Computed values

Within r2SCAN, SrCa3Sn12 in P4/mmm is found to have a states at the Fermi level of 0.25 per eV per atom.

Within r²SCAN+rVV10, Sb3AsTe3 in #166 is found to have a states at the Fermi level of 0.044 per eV per atom.

Ti12CuSn3 in #47 was studied in r2SCAN, where its states at the Fermi level equals 0.98 per eV per atom.

Sc3Rh2PdSn3 in P-62m was studied in r2SCAN, where its states at the Fermi level equals 0.25 per eV per atom.

Within r2SCAN, Sr2ScPt3Ge4 in #115 is found to have a states at the Fermi level of 0.46 per eV per atom.

Within r2SCAN, ordered Hf0.5Ti2.5C2 in #12 is found to have a states at the Fermi level of 0.57 per eV per atom.

TaRu in #65 was studied in r2SCAN, where its states at the Fermi level equals 0.81 per eV per atom.

Within r2SCAN, Sc3Ni in #62 is found to have a states at the Fermi level of 1.08 per eV per atom.

CsEuZnSe3 in #63 was studied in r²SCAN+rVV10, where its states at the Fermi level equals 0.43 per eV per atom.

Within r2SCAN, UPt in #63 is found to have a states at the Fermi level of 1.17 per eV per atom.

Within r2SCAN, ScTa2Ru2 in #63 is found to have a states at the Fermi level of 0.35 per eV per atom.

Within r2SCAN, β-Ni3Sb in #225 is found to have a states at the Fermi level of 0.61 per eV per atom.

Within r2SCAN, GdIn3 in #221 is found to have a states at the Fermi level of 0.46 per eV per atom.

CaAg3In2 in #12 was studied in r2SCAN, where its states at the Fermi level equals 0.35 per eV per atom.

Within r2SCAN, Ca6Ir2Au in #71 is found to have a states at the Fermi level of 0.42 per eV per atom.

ZrNi15Si4 in #123 was studied in r2SCAN, where its states at the Fermi level equals 0.46 per eV per atom.

CrVSe4 in #10 was studied in r²SCAN+rVV10, where its states at the Fermi level equals 0.16 per eV per atom.

Within r2SCAN, ZrIr6Zn5 in #65 is found to have a states at the Fermi level of 0.38 per eV per atom.

Within r2SCAN, Y3Sc7Ir4 in #12 is found to have a states at the Fermi level of 1.14 per eV per atom.

Within r2SCAN, NiIr2Pt in #25 is found to have a states at the Fermi level of 1.16 per eV per atom.

Within r2SCAN, La2NiGeN in #11 is found to have a states at the Fermi level of 0.46 per eV per atom.

Mn2Pd3Ga in #65 was studied in r2SCAN, where its states at the Fermi level equals 0.36 per eV per atom.

Within r2SCAN, Ni7P4 in #187 is found to have a states at the Fermi level of 0.66 per eV per atom.

Within r²SCAN+rVV10, TaS4At in P-1 is found to have a states at the Fermi level of 0.034 per eV per atom.

Within r²SCAN+rVV10, TlMo3Se3 in #176 is found to have a states at the Fermi level of 0.016 per eV per atom.

HgGaBr in #156 was studied in r²SCAN+rVV10, where its states at the Fermi level equals 0.011 per eV per atom.

La5RuSn3 in #193 was studied in r2SCAN, where its states at the Fermi level equals 0.74 per eV per atom.

Within r2SCAN, Th6CoTl2 in #189 is found to have a states at the Fermi level of 1.06 per eV per atom.

Within r2SCAN, Sc4Ta2In3N3 in C2/c is found to have a states at the Fermi level of 0.25 per eV per atom.

antiperovskite Er3AlC was studied in r2SCAN, where its states at the Fermi level equals 0.094 per eV per atom.

YRh4P2 in #136 was studied in r2SCAN, where its states at the Fermi level equals 0.60 per eV per atom.

Within r2SCAN, ordered Ba0.5Ca0.5Mg5 in #47 is found to have a states at the Fermi level of 0.58 per eV per atom.